Computed values

[HSE06 + a hydrogenic model with r2SCAN's band mass] Bi3SbTe6 [R-3m], interstitial Cu, an ordered alloy (remark: a lower state may be missing; spin-orbit coupling matters here, and is left out; less sure for a partly filled d or f shell; this method missed its lab check): transition level ε(0/+1) measured from the VBM = 0.72 eV, transition level ε(0/+1) measured down from the CBM = 0.00 eV
[r2SCAN] magnesium monoxide, germanium atom occupying a magnesium lattice site (Ge_Mg), net spin 1 μB at charge +1 and 0 μB at charge 0 (remark: one charge is never the lowest (negative U); this method missed its lab check): transition level ε(0/+1) measured from the VBM = 2.92 eV, transition level ε(0/+1) measured down from the CBM = 2.77 eV
[r2SCAN+rVV10 with HSE06 band edges] In₃AlAs₄ [P4̄3m], bismuth atom occupying an aluminum lattice site, alloy with ordered site occupancies (remark: spin-orbit coupling matters here, and is left out): transition level ε(0/+1) measured from the VBM = 0.65 eV, transition level ε(0/+1) measured down from the CBM = 0.39 eV
[HSE06] hexagonal moly disilicide, interstitial manganese (Mn_i) (remark: an unsure finite-size correction; a lower state may be missing; less sure for a partly filled d or f shell; a charge may not be stable; this method missed its lab check): transition level ε(-2/-1) measured from the VBM = 0.49 eV, transition level ε(-2/-1) measured down from the CBM = 0.05 eV
[HSE06] wurtzite GaN [P63mc], Mn on Ga's site next to interstitial Li, in its lowest form at each charge (remark: not checked against measurements): transition level ε(0/+1) measured from the VBM = 1.14 eV, d(E_T − E_V)/dp, +1/0 level = 13 meV/GPa, pressure coefficient of the (+1/0) transition level relative to the conduction band, as depth below the CBM = 25 meV/GPa
[DD-RSH-CAM] ordered In0.5Al0.5P [P-4m2, tetragonal], antimony atom occupying an indium lattice site (Sb_In): transition level ε(+1/+2) measured from the VBM = 1.09 eV, transition level ε(+1/+2) measured down from the CBM = 1.28 eV, transition level ε(0/+1) measured from the VBM = 1.45 eV, transition level ε(0/+1) measured down from the CBM = 0.92 eV
[r2SCAN with HSE06 band edges] rhombohedral LaAlO3 [R-3c], Si on O's site (remark: r2SCAN misplaces the host's 4f levels; an unsure finite-size correction; the host's gap may be too narrow): transition level ε(+4/+6) measured from the VBM = 2.54 eV, transition level ε(+4/+6) measured down from the CBM = 2.78 eV
[HSE06] zinc-blende ZnS [F-43m, cubic], interstitial silicon (Si_i) (remark: a lower state may be missing; the guest may have taken a host atom's site; the host's gap may be too narrow; this method missed its lab check): transition level ε(0/+2) measured from the VBM = 1.94 eV, transition level ε(0/+2) measured down from the CBM = 1.43 eV
[DD-r2SCAN] alpha-Al2O3 [R-3c], C on O's site next to Ca on Al's site, in its lowest form at each charge (remark: the pair may not be bound; not checked against measurements): transition level ε(-2/-1) measured from the VBM = 5.97 eV, d(E_T − E_V)/dp, -1/-2 level = 16 meV/GPa, pressure coefficient of the (-1/-2) transition level relative to the conduction band, as depth below the CBM = 34 meV/GPa
[DD-r2SCAN] cubic Y2O3 [Ia-3], Mn incorporated on the Y sublattice, on the Y site with 6 O neighbours at a mean 2.28 Å, net spin 4 μB at charge 0 and 5 μB at charge -1: transition level ε(-1/0) measured from the VBM = 3.19 eV, transition level ε(-1/0) measured down from the CBM = 3.63 eV
[HSE06] YAG (yttrium aluminium garnet) [Ia-3d, cubic], silver atom occupying an yttrium lattice site (Ag_Y) (remark: less sure for a partly filled d or f shell; a charge may not be stable; the host's gap may be too narrow): transition level ε(0/+1) measured from the VBM = 0.63 eV, transition level ε(0/+1) measured down from the CBM = 5.66 eV
[HSE06] C [Fd-3m], interstitial C, net spin 1 μB at charge +1 and 0 μB at charge 0 (remark: the spin is unsure; may be a broken-symmetry spin state): transition level ε(0/+1) measured from the VBM = 1.10 eV, transition level ε(0/+1) measured down from the CBM = 4.19 eV
[dielectric-dependent range-separated hybrid r2SCAN] double O substitution at adjacent upper and lower Se sites of an isolated 2H-MoSe2 monolayer (remark: the defect holds the carrier little better than the perfect sheet does; a charge is only barely stable; such values missed their lab check): transition level ε(-1/0) measured from the VBM = 2.38 eV, transition level ε(-1/0) measured down from the CBM = 0.05 eV, vacuum-aligned ε(0/-1) = -3.60 eV
[G0W0@r2SCAN + r2SCAN relaxation energies] B-Nb2O5 [C2/c], interstitial W (remark: a lower state may be missing; spin-orbit coupling matters here, and is left out; less sure for a partly filled d or f shell; the host's gap is unsure; the guest may have taken a host atom's site; not converged with the cell's size; not checked against measurements): transition level ε(+2/+4) measured from the VBM = 3.14 eV
[r2SCAN with HSE06 band edges] ferroelectric LiTaO3 [R3c], interstitial Ag (remark: a lower state may be missing; less sure for a partly filled d or f shell; a charge may not be stable; the host's gap is unsure; the guest may have taken a host atom's site): transition level ε(+2/+3) measured from the VBM = 1.65 eV, transition level ε(+2/+3) measured down from the CBM = 3.79 eV, transition level ε(+1/+2) measured from the VBM = 1.81 eV, transition level ε(+1/+2) measured down from the CBM = 3.62 eV
[r2SCAN with HSE06 band edges] MgAl2O4 spinel [Fd-3m], interstitial P (remark: a lower state may be missing; the guest may have taken a host atom's site; an unsure finite-size correction; the host's gap may be too narrow): transition level ε(+3/+5) measured from the VBM = 2.82 eV, transition level ε(+3/+5) measured down from the CBM = 4.36 eV
[PBEsol on r2SCAN geometries] an extra Co atom in amorphous TeO2, mean over cells' lowest sites (remark: not checked against measurements; a learned potential made the glass; charge or spin leaves the guest in some cells; this method may prefer other sites): transition level ε(+1/+2) measured from the VBM = 1.42 eV, transition level ε(0/+1) measured from the VBM = 1.55 eV
[HSE06] tetragonal hafnium(IV) oxide, nickel atom occupying a hafnium lattice site (Ni_Hf) (remark: less sure for a partly filled d or f shell; the host's gap may be too narrow; this method missed its lab check): transition level ε(-1/+3) measured from the VBM = 1.63 eV, transition level ε(-1/+3) measured down from the CBM = 4.70 eV, transition level ε(-2/-1) measured from the VBM = 1.85 eV, transition level ε(-2/-1) measured down from the CBM = 4.48 eV, transition level ε(-3/-2) measured from the VBM = 4.86 eV, transition level ε(-3/-2) measured down from the CBM = 1.47 eV
[PBEsol on r2SCAN geometries] interstitial Mo in low-density vitreous SiO2, mean over cells' lowest sites (remark: not checked against measurements; the glass is a bond-switching model): transition level ε(+1/+2) measured from the VBM = 2.30 eV, transition level ε(0/+1) measured from the VBM = 2.87 eV
[HSE06] ordered Mg0.125Zn0.875Se [F-43m, cubic], arsenic atom occupying a magnesium lattice site (As_Mg), an ordered alloy (remark: the host's gap may be too narrow): transition level ε(+1/+2) measured from the VBM = 0.33 eV, transition level ε(+1/+2) measured down from the CBM = 2.16 eV, transition level ε(0/+1) measured from the VBM = 1.87 eV, transition level ε(0/+1) measured down from the CBM = 0.62 eV, transition level ε(-1/0) measured from the VBM = 2.28 eV, transition level ε(-1/0) measured down from the CBM = 0.22 eV
[HSE06] α-quartz silicon(IV) oxide, carbon atom occupying an oxygen lattice site neighboring an arsenic atom occupying a silicon lattice site (C_O–As_Si), net spin 0 μB at charge +1 and 1 μB at charge 0 (remark: it has rearranged away from the named sites; the same atoms are lower as another defect): transition level ε(0/+1) measured from the VBM = 3.00 eV, transition level ε(0/+1) measured down from the CBM = 4.82 eV
[dielectric-dependent range-separated hybrid r2SCAN] (Si_WV_Se) pair in suspended monolayer 2H-WSe2 (remark: such values missed their lab check): transition level ε(0/+1) measured from the VBM = 0.47 eV, transition level ε(0/+1) measured down from the CBM = 2.11 eV, vacuum-aligned ε(+1/0) = -5.30 eV, transition level ε(-1/0) measured from the VBM = 1.45 eV, transition level ε(-1/0) measured down from the CBM = 1.12 eV, vacuum-aligned ε(0/-1) = -4.31 eV
[dielectric-dependent range-separated hybrid r2SCAN] Se-substitutional Sb in freestanding ML 1T-SnSe2 (remark: a shallow level, mostly set by the cell's size; depends on the cell's size; one charge is never the lowest (negative U); such values missed their lab check): transition level ε(0/+1) measured from the VBM = 1.62 eV, transition level ε(0/+1) measured down from the CBM = 0.74 eV, vacuum-aligned ε(+1/0) = -5.43 eV
[G0W0@r2SCAN + r2SCAN relaxation energies] cubic lanthanum sesquioxide [Ia-3, cubic], sulfur atom occupying an oxygen lattice site (S_O) (remark: r2SCAN misplaces the host's 4f levels; the host's gap may be too narrow; not converged with the cell's size; not checked against measurements): transition level ε(0/+2) measured from the VBM = 1.83 eV